HSE06 on r2SCAN geometries gives an O atom (neighbours Ga at 1.84 Å (which has 3 O), In at 2.15 Å (6 O), In at 2.16 Å (5 O); 2.44 Å from the defect) at an O vacancy holding one H (charge -1; as H on metal; the missing O was bonded to 2 In and 1 Ga; nearest metals Ga at 1.5 Å, In at 1.8 Å, In at 2.3 Å, Ga at 3.0 Å and Ga at 3.3 Å) in amorphous In-Ga oxide (In:Ga = 1:1) (remark: such values missed their lab check; a learned potential made the glass; it may ionize in a larger cell; metals trap two of the electrons, and in HSE06 such forms are almost never as stable as charge +1; the sign means little, as η is near 1) a quadrupole coupling C_Q of ¹⁷O of 4.55 MHz and a field-gradient asymmetry η of 0.92. LAK on r2SCAN geometries gives an O atom (bonded to 3 In and 1 Ga; 2.67 Å from the defect) at an O vacancy holding one H (charge +1; as H on metal; the missing O was bonded to 2 In and 1 Ga; nearest metals In at 1.9 Å, Ga at 2.0 Å, In at 2.5 Å, In at 3.4 Å and In at 3.4 Å) in amorphous In-Ga mixed oxide with a molar In-to-Ga ratio of 2:1 (remark: such values missed their lab check; a learned potential made the glass) a quadrupole coupling C_Q of ¹⁷O of 2.26 MHz. r2SCAN with semicore states gives an O atom (bonded to 3 Ga at 1.82 to 1.89 Å) in amorphous Ga-Zn mixed oxide with a molar Ga-to-Zn ratio of 5:1 (pristine structure from quench run 3) (remark: such values missed their lab check; a learned potential made the glass) a quadrupole coupling C_Q of ¹⁷O of 4.02 MHz. HSE06 on r2SCAN geometries predicts that an O atom (bonded to 3 Ga and 1 Zn; 2.84 Å from the defect) at an O vacancy holding one H (charge +1; as H on metal; the missing O was bonded to 2 Ga; nearest metals Ga at 1.8 Å, Ga at 2.4 Å, Zn at 2.7 Å, Ga at 2.9 Å and Zn at 3.0 Å) in amorphous In-Ga-Zn oxide (In:Ga:Zn = 1:4:1) (remark: such values missed their lab check; a learned potential made the glass) has a quadrupole coupling C_Q of ¹⁷O of 2.39 MHz. HSE06 on r2SCAN geometries predicts that an O atom (bonded to 3 Ga; 3.95 Å from the defect) at an O vacancy holding two H (charge +2; as one H on metal and a hydroxyl; the missing O was bonded to 2 Ga and 1 Zn; nearest metals Zn at 1.7 Å, Ga at 1.8 Å, Ga at 3.1 Å, Ga at 3.3 Å and Ga at 3.3 Å) in amorphous Ga-Zn oxide (Ga:Zn = 2:1) (remark: such values missed their lab check; a learned potential made the glass; includes a lasting rearrangement of the glass) has a quadrupole coupling C_Q of ¹⁷O of 5.42 MHz. LAK on r2SCAN geometries predicts that an O atom (bonded to 2 Ga and 1 Zn; 3.78 Å from the defect) at an O vacancy with one H 2.6 Å away (charge -1; as H on metal; the missing O was bonded to 3 In; the metals nearest to the vacant site are In at 1.5 Å, In at 2.0 Å, In at 2.3 Å, Ga at 3.1 Å and Zn at 3.2 Å) in amorphous indium gallium zinc oxide with an atomic ratio of In:Ga:Zn = 2:3:1 (remark: such values missed their lab check; a learned potential made the glass; metals trap two of the electrons, and in HSE06 such forms are almost never as stable as charge +1) has a quadrupole coupling C_Q of ¹⁷O of 4.14 MHz.